| formula | symmetry | experiment | method | B0 [GPa] |
|---|---|---|---|---|
| wurtzite InN | P63mc | bulk modulus = 125 GPa (wurtzite, X-ray diffraction) | GGA-PBEsol | 136 |
| fluorite-type SrCl2 | Fm-3m, No. 225 | bulk modulus = 36.2 GPa | LDA | 44 |